First-principles data

## double perovskite Ca₂MnWO₆, (101̄) slab, O-terminated, with O, O and Ca beneath, from the bulk band edges
r2SCAN+U results
VBM depth below vacuum: 5.49 eV

## C49 TiSi₂ (space group Cmcm), neutral missing silicon atom, 4c site (0, 0.44, 0.25), under Si-rich conditions
r²SCAN results
energy of formation with atoms fixed at their unrelaxed positions: 1.32 eV
ΔM_tot: 0.0 Bohr magnetons

## monoclinic InGaZnO₄ (space group P2/m), nitrogen-on-oxygen substitution neighboring a magnesium-on-zinc substitution, ordered alloy
r²SCAN results
remark: Mg_Zn–N_O(+4) has rearranged away from the named sites; Mg_Zn–N_O(+4) may not be converged
E(4+/0) - E_VBM: -0.14 eV

## cubic TmPtSb (space group F4̄3m), tellurium-on-antimony substitution, in the growth environment that most promotes this defect
r2SCAN with HSE06 band edges results
formation energy ΔEf with the Fermi level at the center of the bandgap: 0.83 eV

## monoclinic CdGeAsP (space group Cc), oxygen-on-arsenic substitution, in the growth environment that most promotes this defect
r2SCAN with HSE06 band edges results
remark: further charges may be stable
formation energy ΔEf with the Fermi level at the center of the bandgap: 2.09 eV

## orthorhombic Li₄Nd₃Ge₄ (space group Immm), (001) slab, terminated by a half-occupied layer of Nd, with 2 Li beneath
r²SCAN results
vacuum work function: 2.89 eV

## triclinic AgAuF₅ (space group P1̄), (010) slab, terminated by a half-occupied layer of Au, with F beneath, from the bulk band edges
HSE results
VBM depth below vacuum: 9.58 eV

## rhombohedral GeSb₂Te₄ (space group R3m), missing antimony atom, site 3a: 0 0 0.57
HSE results
acceptor ionization energy (0/-): 0.00 eV
E_CBM - E(0/-): 0.40 eV
E(-/2-) - E_VBM: 0.00 eV
E_CBM - E(-/2-): 0.40 eV
E(2-/3-) - E_VBM: 0.00 eV
E_CBM - E(2-/3-): 0.40 eV

## monoclinic CuNbO₃ (space group P2₁/c), copper-on-niobium antisite defect
HSE results
E(2-/3-) - E_VBM: 1.06 eV
E_CBM - E(2-/3-): 0.76 eV

## kesterite Cu2ZnGeS4 (space group I-4), Zn on Cu's site, site 2a at 0 0 0, in the growth that favours it most
r2SCAN with HSE06 band edges results
remark: further charges may be stable
formation energy ΔEf with the Fermi level at the center of the bandgap: 0.62 eV

## monoclinic ZrO₂ (space group P2₁/c), hydrogen interstitial neighboring an aluminum-on-zirconium substitution
HSE results
pairing energy (energy cost of separating the pair) for Al_Zr⁰ + Hᵢ⁺ → (Al_Zr-Hᵢ)⁺: 0.40 eV
pairing energy (energy cost of separating the pair) for Al_Zr⁻ + Hᵢ⁺ → (Al_Zr-Hᵢ)⁰: 0.78 eV
pairing energy (energy cost of separating the pair) for Al_Zr⁻ + Hᵢ⁻ → (Al_Zr-Hᵢ)²⁻: 0.09 eV

## hexagonal LaCuO₂ (space group P6₃/mmc), (101̄2) slab, terminated by a half-occupied layer of O, with a half-occupied layer of O and CuO beneath, from the bulk band edges
r²SCAN results
CBM depth below vacuum: 1.89 eV

## triclinic Ag₂PdIrF₈ (space group P1̄), (110) slab, F-terminated, with F, F and AgF beneath
r²SCAN results
sphere-integrated magnetic moment of the topmost iridium atoms: 0.47 Bohr magnetons

## monoclinic Sr₂SmSbO₆ (space group P2₁/c), strontium-on-samarium antisite defect
r2SCAN with HSE06 band edges results
zero-phonon energy for electron capture at a centre of charge 0: 4.49 eV
reorganization energy for electron capture by the q = 0 defect: 1.28 eV
mean phonon energy ħω for electron capture at q = 0: 52 meV
Huang–Rhys factor (lower bound) for electron capture in the 0 charge state: 24.7
classical electron capture barrier ΔEb (initial charge 0): 2.02 eV
peak photon energy emitted if electron capture by the 0 charge state is radiative: 3.21 eV

## orthorhombic CaLaCo₂Ge₄ (space group Amm2), (011) slab, Ca-terminated, with Ge beneath
r²SCAN results
vacuum work function: 3.25 eV

## hexagonal KNiCl₃ (space group P6₃cm), (101̄0) slab, Cl-terminated, with KNiCl beneath
r2SCAN+U results
sphere-integrated magnetic moment of the topmost nickel atoms: 1.67 Bohr magnetons

## wurtzite AlN (space group P63mc), Hf on Al's site next to Y on Al's site
r²SCAN results
pairing energy (energy cost of separating the pair) for Hf_Al⁺ + Y_Al⁰ → (Hf_Al-Y_Al)⁺: 0.01 eV
pairing energy (energy cost of separating the pair) for Hf_Al⁰ + Y_Al⁰ → (Hf_Al-Y_Al)⁰: 0.39 eV
pairing energy (energy cost of separating the pair) for Hf_Al⁻ + Y_Al⁰ → (Hf_Al-Y_Al)⁻: 0.68 eV

## monoclinic CaCu₂Sn₂ (space group C2/m), (401̄) slab, Cu-terminated, with CaSn₂ beneath
r²SCAN results
direction-averaged surface stress (tensile positive): 0.6 N/m

## monoclinic HfZrO₄ (space group Pc), titanium-on-hafnium substitution neighboring a lanthanum-on-zirconium substitution, ordered alloy
r²SCAN results
remark: the host may rearrange around La_Zr–Ti_Hf(+1)
E(+/0) - E_VBM: -0.03 eV

## AgAsS (space group Pnma), (100) surface, ending in Ag over S, from the bulk band edges
r²SCAN results
VBM depth below vacuum: 4.67 eV

## YRh3B2 (space group P6/mmm), (0001) surface, ending in YB2 over 3 Rh
r²SCAN results
vacuum work function: 2.60 eV

## hexagonal ScFe₆Sn₆ (space group P6/mmm), (0001) slab, Sn-terminated, with 3 Fe beneath
r²SCAN results
vacuum work function: 4.69 eV

## HoAgPb (space group P63mc), (10-10) surface, ending in half a plane of Ho over AgPb
r²SCAN results
vacuum work function: 2.81 eV

## PbₓGe₁₋ₓSe (x = 0.756) (space group Fm3̄m), randomly mixed alloy
r2SCAN+rVV10 results
remark: The cell didn't keep the structure that is given, since the atoms of one kind of site moved 0.10 Å together, so its values are those of a distorted form
average length of the lead–selenium bonds in this structure: 3.07 angstrom
average length of the germanium–selenium bonds in this structure: 2.95 angstrom